Computed values

BaSrZr$_{2}$O$_{6}$ [No. 65] by DFT-PBE → m$_{e}$* 0.53 m_0
Mg$_{3}$HgZn$_{4}$S$_{8}$ [No. 160] by optB88-vdW → m$_{e}$* 0.17 m_0
As2Te3 [C2/m], sheet, 2 layers by PBEsol+D3 → m$_{e}$* 0.07 m_0
Sn$_{2}$GeSi$_{2}$CN$_{8}$ [No. 6] by DFT-PBE → m$_{e}$* 0.32 m_0
In$_{2}$Ga$_{2}$AlAs$_{5}$ [No. 8] by DFT (LDA) → m$_{e}$* 0.03 m_0
Cs$_{4}$Ag$_{3}$AuO$_{4}$ [No. 42] by PBE+D3(BJ) → m$_{e}$* 0.46 m_0
Si$_{3}$Ge$_{2}$Sn [No. 44] by DFT-PBE (remark: doubtful: the gap is so narrow that the bands may be inverted) → m$_{e}$* 0.13 m_0
Sn$_{3}$GeF$_{8}$ [No. 5] by r2SCAN+rVV10 → m$_{e}$* 0.78 m_0
Cd$_{2}$ZnCl$_{6}$ [No. 12], atomically thin sheet, thickness of 2 layers by PBE+D3(BJ) → m$_{e}$* 0.40 m_0
Mg$_{2}$Ti$_{3}$SnO$_{10}$ [No. 8] by DFT-PBEsol (remark: doubtful) → m$_{e}$* 2.67 m_0
GeBiSbTe4 [R3m] by r2SCAN+rVV10 → m$_{e}$* 0.11 m_0
InAl$_{3}$AsPSb$_{2}$ [No. 25] by DFT-PBE → m$_{e}$* 0.09 m_0
InGaScAlO$_{6}$ [No. 8] by DFT-PBE → m$_{e}$* 0.33 m_0
Cd$_{4}$ZnSe$_{3}$S$_{2}$ [No. 8] by PW91 → m$_{e}$* 0.08 m_0
monoclinic indium monoselenide [No. 12], atomically thin sheet, thickness of 2 layers by PBE+D3 → m$_{e}$* 0.34 m_0
Rb$_{2}$In$_{2}$Br$_{3}$F$_{3}$ [No. 160] by DFT (LDA) → m$_{e}$* 0.63 m_0
Ba$_{2}$GaVO$_{6}$ [No. 225] by DFT-PBEsol → m$_{e}$* 1.57 m_0
Al4SbAs3 [P-43m] by DFT-PBE → m$_{e}$* 0.13 m_0
Ba$_{2}$MoWO$_{8}$ [No. 82] by DFT-PBEsol → m$_{e}$* 1.88 m_0
ZrSSe [No. 156], atomically thin sheet, 1 ML by GLLB-SC → m$_{e}$* 0.45 m_0
ScCu$_{2}$InO$_{4}$ [No. 12] by PBE+U → m$_{e}$* 0.48 m_0
Al$_{5}$InWO$_{12}$ [No. 1] by DFT-PBEsol → m$_{e}$* 2.82 m_0
Al$_{6}$P$_{3}$Sb$_{2}$As [No. 6] by DFT-PBE (remark: doubtful) → m$_{e}$* 0.23 m_0
Al6As5P [Cm] by DFT-PBEsol (remark: doubtful) → m$_{e}$* 0.31 m_0
In$_{2}$GaAl$_{2}$P$_{5}$ [No. 8] by WC → m$_{e}$* 0.33 m_0
MgCd$_{2}$Hg$_{3}$S$_{6}$ [No. 8] by DFT-r2SCAN → m$_{e}$* 0.10 m_0
YSc$_{2}$Al$_{2}$GaN$_{6}$ [No. 5] by DFT-r2SCAN → m$_{e}$* 0.43 m_0
GeWO$_{5}$ [No. 26] by DFT-PBE → m$_{e}$* 0.65 m_0
Cs3Rb5Pb2Cl12 [R32] by DFT-PBE (remark: doubtful) → m$_{e}$* 2.34 m_0
Cs$_{7}$RbPb$_{2}$Cl$_{12}$ [No. 155] by DFT-PBE → m$_{e}$* 1.36 m_0
Al2InB3As6 [Cm] by WC → m$_{e}$* 0.11 m_0
Ge2SnSiO8 [Immm] by DFT-PBEsol → m$_{e}$* 0.25 m_0